Calculated properties

1. monoclinic zirconium oxide, defect pair of O-site C and O-site N, charge 0, spin 1/2, on the O site with 4 Zr at a mean 2.21 Å and the O site with 3 Zr at a mean 2.09 Å, about C1 symmetry, nucleus: Zr with 6 O at 2.08 to 2.21 Å and 1 C at 2.46 Å, 3.04 Å from the atom with the most spin: PBEsol on HSE06 geometries (remark: this charge is never the stable one; the isotropic part lacks core polarization) Zr-91 spin-dipolar hyperfine constant A_dip (A∥ = A_iso + 2A_dip) -9.58 MHz
2. HfZrO4 (space group Pc), Al on Hf's site next to Ga on Hf's site, polar orthorhombic phase, Hf and Zr in alternate (001) planes, charge -1, spin 1/2, about C1 symmetry, nucleus: Zr with 7 O at 2.05 to 2.34 Å, 3.5 Å from the atom with the most spin: DD-PBE0 on HSE06 geometries (remark: this charge is never the stable one; the isotropic part lacks core polarization) Zr-91 spin-dipolar hyperfine constant A_dip (A∥ = A_iso + 2A_dip) -0.37 MHz